Simulation summary

We ran MACE-MPA-0 (machine-learned potential) on Al3SbAs2 [Cmcm] and found that its G_Hill is 28.97 GPa, its E_VRH is 76.57 GPa, its highest Γ-point phonon frequency of the simulation cell is 283.7 1/cm, its mixing energy relative to AlAs and AlSb in the P63/mmc structure is 9.548 meV per atom, its Hill-averaged Poisson ratio is 0.322 and its longitudinal sound speed in the polycrystalline material is 4.756 km/s.
We ran r²SCAN on an I_Te center in Te [Pm-3m] (1 out of 64) and found that its lattice constant a is 3.196 Å, its average of the 6 shortest interatomic distances from the doping site is 3.363 Å and its change in average atomic volume is 0.558 %.
We ran RPA@r2SCAN on Ca4H6BrCl [C2/m] and found that its mixing energy relative to Ca2H3Br and Ca2H3Cl in the P-3m1 structure is -2.917 meV per atom.
When Tl3In3Ga2C6 [Pm] is calculated with HSE, the electronic density of states near the Fermi level (within about 0.4 eV) is 0.083 states/eV per atom.